With r²SCAN+U, we obtain for Ba₂CaNi₃F₁₂ (space group R-3m, no. 166) a N_v at 300 K of 1.2e+20 cm⁻³, a splitting between the top valence band and the next same-spin band of 0.14 eV and an energy offset to the valence-band maximum of the other spin channel of 0.17 eV.